crystal  space group  case  method  remark  ²⁹Si Fermi contact term [MHz]  anisotropic ²⁹Si hyperfine constant b (A∥ = a + 2b) [MHz]
diamond cubic Si  Fd-3m  nitrogen-vacancy complex (VSi–NSi), charge 0, spin 1/2, about Cs symmetry, nucleus: Si with 3 Si at 2.36 to 2.48 Å, 3.65 Å from the atom with the most spin, mean of 2 alike  r2SCAN on HSE06 geometries  the isotropic part lacks core polarization  -47.5  -2.50
zinc-blende Si0.5Ge0.5  F-43m  vacancy–phosphorus defect pair (VSi–PGe), an ordered alloy, charge -1, spin 1, about C3v symmetry, nucleus: Si with 4 Ge at 2.40 to 2.41 Å, 6.23 Å from the atom with the most spin, mean of 6 alike  HSE06  the ground state is unsure; the isotropic part lacks core polarization  -5.18  -1.13
4H-SiC  P63mc  F on C's site next to a vacancy of C, 4H polytype, charge 0, spin 1/2, on the quasi-cubic site of C and the quasi-cubic site of C, about C1 symmetry, nucleus: Si with 3 C at 1.88 to 1.96 Å and 1 Si at 2.43 Å, 2.96 Å from the atom with the most spin  DD-PBE0 on HSE06 geometries  the isotropic part lacks core polarization  -55.4  -3.19
low quartz (SiO2)  -  phosphorus substituting for silicon (PSi), charge 0, spin 1/2, about C2 symmetry, nucleus: Si with 4 O at 1.60 to 1.62 Å, 4.5 Å from the atom with the most spin, mean of 2 alike  PBEsol on HSE06 geometries  this charge is never the stable one; the isotropic part lacks core polarization  0.71  -0.19
beta-Si3N4  P63/m  Sb on Si's site, charge 0, spin 1/2, about Cs symmetry, nucleus: Si with 4 N at 1.67 to 1.74 Å, 3.07 Å from the atom with the most spin, mean of 2 alike  DD-PBE0 on HSE06 geometries  this charge is never the stable one; the isotropic part lacks core polarization  -6.41  -2.51
sinoite (Si2N2O)  -  vacancy–boron defect pair (VN–BSi), charge -1, spin 1/2, about C1 symmetry, nucleus: Si with 1 O at 1.65 Å, 2 N at 1.74 to 1.77 Å and 1 Si at 2.48 Å, 3.43 Å from the atom with the most spin  HSE06  this charge is never the stable one; the isotropic part lacks core polarization  -474  -19.7
hafnon (HfSiO4)  -  silicon-on-hafnium antisite defect (SiHf), charge +2, spin 1, about C1 symmetry, nucleus: Si with 5 O at 1.70 to 1.91 Å and 1 Si at 2.52 Å, part of the defect, 2.68 Å from the atom with the most spin  DD-PBE0 on HSE06 geometries  a lower, rearranged state exists; the isotropic part lacks core polarization  0.58  -0.27
zircon-type ZrSiO4  -  zirconium vacancy (VZr), charge -3, spin 1/2, about Cs symmetry, nucleus: Si with 4 O at 1.60 to 1.69 Å, 1.69 Å from the atom with the most spin  r2SCAN on HSE06 geometries  this charge is never the stable one; the state is in doubt; the isotropic part lacks core polarization  33.4  -0.84